According to r²SCAN+rVV10, tetragonal PbTeO3 has a net magnetic moment μ of 0.00 μB/atom.

At the r²SCAN+rVV10 level, YBO2Se (Cmc21) shows a net magnetic moment μ of 0.00 μB/atom.

At the r²SCAN level, intermetallic Tc4FeAl5 (Pmmm) shows a net magnetic moment μ of 0.00 μB/atom.

At the r²SCAN level, intermetallic ScRh2Sn2 (Pmmn) shows a net magnetic moment μ of 0.00 μB/atom.

According to HSEsol, the cadmium zinc selenide Cd3ZnSe4 (P-43m) has a net magnetic moment μ of 0.00 μB/atom.

According to r²SCAN, CuAl2-type FeGe2 has a net magnetic moment μ of 0.00 μB/atom.

According to r²SCAN, the molybdenum iridium silicide MoIrSi (Pnma) has a net magnetic moment μ of 0.00 μB/atom.

According to B3LYP, Ca(N3)2 (Fddd) has a net magnetic moment μ of 0.00 μB/atom.

According to r²SCAN, PrGeO (R-3m) (remark: 4f moments left out) has a net magnetic moment μ of 0.00 μB/atom.

According to HSE, the barium copper oxide Ba2Cu2O3 (C2/m) has a net magnetic moment μ of 0.00 μB/atom.

According to r²SCAN+rVV10, Hf2N2S (Immm) has a net magnetic moment μ of 0.00 μB/atom.

According to LDA, intermetallic BaIn2Bi (Cmcm) has a net magnetic moment μ of 0.00 μB/atom.

According to HSE, c-BN has a net magnetic moment μ of 0.00 μB/atom.

At the r²SCAN level, intermetallic Dy3Al4 (P-4m2) (remark: 4f moments left out) shows a net magnetic moment μ of 0.00 μB/atom.

According to r²SCAN, Pt2RhGe (Fmmm) has a net magnetic moment μ of 0.00 μB/atom.

According to r²SCAN+rVV10, the sodium mercury bromide NaHgBr3 (Pnma) has a net magnetic moment μ of 0.00 μB/atom.

According to GGA-PBEsol, the scandium silver silicide Sc2AgSi2 (P4/mbm) has a net magnetic moment μ of 0.00 μB/atom.

According to r²SCAN, Y6As5S (C2/m) has a net magnetic moment μ of 0.00 μB/atom.

At the r²SCANh level, Sr5Ta4O15 (P-3m1) shows a net magnetic moment μ of 0.00 μB/atom.

According to r²SCAN+rVV10, intermetallic SrLa5Bi6 (C2/m) has a net magnetic moment μ of 0.00 μB/atom.

According to r²SCANh, CsK(ClO4)2 (P21/m) has a net magnetic moment μ of 0.00 μB/atom.

At the r²SCAN level, the bismuth chromium oxide BiCrO4 (I41/amd) shows a net magnetic moment μ of 0.17 μB/atom.

At the r²SCAN level, RbAgPS3 (P21/c) shows a net magnetic moment μ of 0.00 μB/atom.

At the r²SCAN+rVV10 level, the sodium tin telluride NaSn4Te5 (Immm) shows a net magnetic moment μ of 0.00 μB/atom.

At the r²SCAN level, intermetallic K2Mg6Pb3 (P-62m) shows a net magnetic moment μ of 0.00 μB/atom.

According to r²SCAN+rVV10, the calcium mercury zinc sulfide Ca2HgZnS4 (I-42m) has a net magnetic moment μ of 0.00 μB/atom.

At the r²SCAN level, the hafnium iron nitride Hf4FeN2 (Cmcm) (remark: the magnetic order is undecided) shows a net magnetic moment μ of 0.00 μB/atom.

At the HSE level, the calcium beryllium selenide CaBe2Se3 (Cc) shows a net magnetic moment μ of 0.00 μB/atom.

At the r²SCAN+rVV10 level, the barium aluminum phosphide Ba3AlP3 (Cmce) shows a net magnetic moment μ of 0.00 μB/atom.

At the r²SCAN level, intermetallic Y3MnNi8 (R3m) shows a net magnetic moment μ of 0.45 μB/atom.

At the r²SCAN level, BiScTeO6 (P-31c) shows a net magnetic moment μ of 0.00 μB/atom.

At the r²SCAN+rVV10 level, BaVTeO6 (P-31c) shows a net magnetic moment μ of 0.00 μB/atom.